Computed values

At the r2SCAN-D4//ωB97X-D3(BJ) level, the gas-phase addition pathway from RuOF4 + HI to Ru(OH)F4I (remark: not checked against measurements; spin-contaminated) shows an activation enthalpy at 298 K (from separated reactants, singlet path) of 76.9 kJ/mol.
At the PBE0-D3(BJ)//ωB97X-D3(BJ) level, the gas-phase protolysis Al(CH3CH(CH3)O)(CH3)2 + CH3C(O)OH → Al(CH3CH(CH3)O)(CH3C(O)O)(CH3) + CH4 (remark: the same calculation in ωB97M-V missed its lab check on activation energies) shows an activation enthalpy at 298 K (from separated reactants, singlet path) of -82.7 kJ/mol.
At the PW6B95-D3(BJ)//ωB97X-D3(BJ) level, the gas-phase ligand exchange Cu(iPr-amd) + SiH(CH3)3 → CuH + Si(CH3)3(N(C(CH3)(NCH(CH3)2))(CH(CH3)2)) (iPr-amd: N,N'-diisopropylacetamidinate) (remark: not checked against measurements; the saddle lies below the separated products) shows an activation enthalpy at 298 K (from separated reactants, singlet path) of 5.5 kJ/mol.
At the PW6B95-D3(BJ)//ωB97X-D3(BJ) level, the gas-phase reaction SiHCl2F + HF → SiCl2F2 + H2 (remark: the same calculation in ωB97M-V missed its lab check on activation energies) shows an activation enthalpy at 298 K (from separated reactants, singlet path) of 128.3 kJ/mol.
At the r2SCAN-D4//ωB97X-D3(BJ) level, the gas-phase abstraction WOF4 + SiH3 → WOF3 + SiH3F (remark: the same calculation in ωB97M-V missed its lab check on activation energies; a lower saddle may exist; strong spin-orbit coupling is left out) shows an activation enthalpy at 298 K (from separated reactants, doublet path) of 13.9 kJ/mol.
At the ωB97M-V//ωB97X-D3(BJ) (ωB97X-V for some structures) level, the gas-phase formation of WH(CH3)5 and BH2CH3 from W(CH3)6 and BH3 via ligand exchange (remark: not checked against measurements) shows an activation enthalpy at 298 K (from separated reactants, singlet path) of -7.4 kJ/mol.
At the ωB97M-V//ωB97X-D3(BJ) level, the gas-phase protolysis MoOF4 + CH3CH(CH3)OH → MoO(CH3CH(CH3)O)F3 + HF (remark: this method missed its lab check on activation energies) shows an activation enthalpy at 298 K (from separated reactants, singlet path) of -1.1 kJ/mol.
According to r2SCAN-D4//ωB97X-D3(BJ), the gas-phase formation of WH2(CH3)4 and SiH3CH3 from WH(CH3)5 and SiH4 via ligand exchange (remark: not checked against measurements) has an activation enthalpy at 298 K (from separated reactants, singlet path) of 29.1 kJ/mol.
According to r2SCAN-D4//ωB97X-D3(BJ), the gas-phase addition Mo((CH3)3CN)2Cl2 + SiH4 → Mo((CH3)3CNH)((CH3)3CN)(SiH3)Cl2 (remark: not checked against measurements) has an activation enthalpy at 298 K (from separated reactants, singlet path) of 117.2 kJ/mol.
According to r2SCAN-D4//ωB97X-D3(BJ), gas-phase CH3OH addition to MoO2(acac)2 forming MoO(CH3O)(acac)2(OH) (acac: acetylacetonate) (remark: not checked against measurements; part of the path wasn't followed, so the barrier may be higher) has an activation enthalpy at 298 K (from separated reactants, singlet path) of 65.3 kJ/mol.
According to r2SCAN-D4//ωB97X-D3(BJ), the gas-phase silylation Co(Me-amd)2 + SiH4 → Co(Me-amd)(SiH3) + HMe-amd (HMe-amd: N,N'-dimethylacetamidine, Me-amd: N,N'-dimethylacetamidinate) (remark: not checked against measurements; the saddle lies below the separated products) has an activation enthalpy at 298 K (from separated reactants, quartet path) of 54.4 kJ/mol.
According to PW6B95-D3(BJ)//ωB97X-D3(BJ), the gas-phase protolysis Ir(EtCp)(CO)2 + HCOOH → Ir(HCOO)(CO)2 + EtCpH (EtCpH: 1-ethylcyclopentadiene) (remark: the same calculation in ωB97M-V missed its lab check on activation energies; part of the path wasn't followed, so the barrier may be higher) has an activation enthalpy at 298 K (from separated reactants, singlet path) of 97.1 kJ/mol.
According to ωB97M-V//ωB97X-D3(BJ), the gas-phase abstraction Co(acac)2 + Cl → Co(CH3C(O)CHC(CH2)O)(acac) + HCl (acac: acetylacetonate) (remark: this method missed its lab check on activation energies) has an activation enthalpy at 298 K (from separated reactants, quintet path) of -10.4 kJ/mol.
At the PBE0-D3(BJ)//ωB97X-D3(BJ) level, the gas-phase ligand exchange TaH3Cp2 + Al(CH3)3 → TaH3(CH3)Cp + Al(CH3)2Cp (remark: not checked against measurements; the saddle lies below the separated products) shows an activation enthalpy at 298 K (from separated reactants, singlet path) of 144.4 kJ/mol.
At the CCSD(T)//ωB97X-D3(BJ) level, the gas-phase protolysis SiHCl3 + HBr → SiBrCl3 + H2 (remark: the same calculation in ωB97M-V missed its lab check on activation energies; its basis overbinds saddles with such heavy atoms, so the barrier is probably too low) shows an activation enthalpy at 298 K (from separated reactants, singlet path) of 184.6 kJ/mol.
At the ωB97M-V//ωB97X-D3(BJ) level, the gas-phase abstraction Ti(CH3)2Cp2 + Cl → Ti(CH2)(CH3)Cp2 + HCl (remark: this method missed its lab check on activation energies; the saddle lies below the separated products) shows an activation enthalpy at 298 K (from separated reactants, doublet path) of -53.9 kJ/mol.
At the PBE0-D3(BJ)//ωB97X-D3(BJ) level, the gas-phase formation of TiH2(CH3)Cl and SiH3Cl from TiH(CH3)Cl2 and SiH4 via ligand exchange (remark: not checked against measurements; the saddle lies below the separated products) shows an activation enthalpy at 298 K (from separated reactants, singlet path) of 91.9 kJ/mol.
At the CCSD(T)//ωB97X-D3(BJ) level, the gas-phase insertion reaction of GeH2 with SiCl4 giving GeH2ClSiCl3 (remark: the same calculation in ωB97M-V missed its lab check on activation energies; its basis overbinds saddles with such heavy atoms, so the barrier is probably too low) shows an activation enthalpy at 298 K (from separated reactants, singlet path) of 13.7 kJ/mol.
At the r2SCAN-D4//ωB97X-D3(BJ) level, the gas-phase reaction WHCl5 + H2 → WH2Cl4 + HCl (remark: the same calculation in ωB97M-V missed its lab check on activation energies; a lower saddle may exist) shows an activation enthalpy at 298 K (from separated reactants, singlet path) of 79.3 kJ/mol.
According to PW6B95-D3(BJ)//ωB97X-D3(BJ), the gas-phase oxidative addition Ru(C2H5)Cp(CO) + HBr → RuH(C2H5)CpBr(CO) (remark: the same calculation in ωB97M-V missed its lab check on activation energies) has an activation enthalpy at 298 K (from separated reactants, singlet path) of 24.7 kJ/mol.
According to CCSD(T)//ωB97X-D3(BJ), the gas-phase formation of AlHF2 and SiF(CH3)3 from AlF3 and SiH(CH3)3 via ligand exchange (remark: not checked against measurements) has an activation enthalpy at 298 K (from separated reactants, singlet path) of 17.9 kJ/mol.
According to PW6B95-D3(BJ)//ωB97X-D3(BJ), HfI4 + CH3CH(CH3)OH → Hf(CH3CH(CH3)O)I3 + HI (protonolysis, gas phase) (remark: the same calculation in ωB97M-V missed its lab check on activation energies) has an activation enthalpy at 298 K (from separated reactants, singlet path) of -3.6 kJ/mol.
At the PW6B95-D3(BJ)//ωB97X-D3(BJ) level, the gas-phase reaction ReF6 + H2O2 → Re(OOH)F5 + HF (remark: the same calculation in ωB97M-V missed its lab check on activation energies; strong spin-orbit coupling is left out) shows an activation enthalpy at 298 K (from separated reactants, doublet path) of 53.2 kJ/mol.
At the r2SCAN-D4//ωB97X-D3(BJ) level, the gas-phase abstraction Sc(Me-amd)3 + CH3 → Sc(CH3NC(CH2)NCH3)(Me-amd)2 + CH4 (Me-amd: N,N'-dimethylacetamidinate) (remark: the same calculation in ωB97M-V missed its lab check on activation energies) shows an activation enthalpy at 298 K (from separated reactants, doublet path) of 21.2 kJ/mol.
According to ωB97M-V//ωB97X-D3(BJ), the oxidative addition CuI(g) + CH3OH(g) → CuH(CH3O)I(g) (remark: this method missed its lab check on activation energies) has an activation enthalpy at 298 K (from separated reactants, triplet path) of 290.2 kJ/mol.
According to ωB97M-V//ωB97X-D3(BJ), the gas-phase protolysis Si(NH2)(OCH3)3 + NH3 → Si(NH2)2(OCH3)2 + CH3OH (remark: this method missed its lab check on activation energies) has an activation enthalpy at 298 K (from separated reactants, singlet path) of 103.2 kJ/mol.
According to r2SCAN-D4//ωB97X-D3(BJ), the gas-phase oxidative addition Mo(EtCp)2 + CH3CH2I → Mo(C2H5)(EtCp)2I (remark: the same calculation in ωB97M-V missed its lab check on activation energies; backside and radical paths weren't searched) has an activation enthalpy at 298 K (from separated reactants, singlet path) of 33.9 kJ/mol.
At the PW6B95-D3(BJ)//ωB97X-D3(BJ) level, the oxidative addition Pt(CH2CHCH2)2(g) + SiH4(g) → PtH(CH2CHCH2)2(SiH3)(g) (remark: the same calculation in ωB97M-V missed its lab check on activation energies) shows an activation enthalpy at 298 K (from separated reactants, singlet path) of 34.8 kJ/mol.
According to CCSD(T)//ωB97X-D3(BJ), the gas-phase ligand exchange SiH2F2 + SiH4 → SiH3F + SiH3F (remark: not checked against measurements) has an activation enthalpy at 298 K (from separated reactants, singlet path) of 176.4 kJ/mol.
According to r2SCAN-D4//ωB97X-D3(BJ), the gas-phase oxidative addition Rh(MeCp) + CH3OH → RhH(CH3O)(MeCp) (remark: the same calculation in ωB97M-V missed its lab check on activation energies) has an activation enthalpy at 298 K (from separated reactants, singlet path) of -47.9 kJ/mol.
At the CCSD(T)//ωB97X-D3(BJ) level, the gas-phase protolysis SiH2Cl2 + CH3C(O)OH → SiH2ClOC(CH3)(O) + HCl (remark: the same calculation in ωB97M-V missed its lab check on activation energies) shows an activation enthalpy at 298 K (from separated reactants, singlet path) of 54.5 kJ/mol.
According to PBE0-D3(BJ)//ωB97X-D3(BJ), the gas-phase protolysis TaBr5 + (CH3)3CNH2 → Ta((CH3)3CNH)Br4 + HBr (remark: the same calculation in ωB97M-V missed its lab check on activation energies) has an activation enthalpy at 298 K (from separated reactants, singlet path) of 27.5 kJ/mol.